## monoclinic BeAl$_{2}$SiN$_{4}$(210) slab (space group Pc)
r²SCAN results
semilocal ionisation energy: 6.45 eV
semilocal electron affinity: 0.70 eV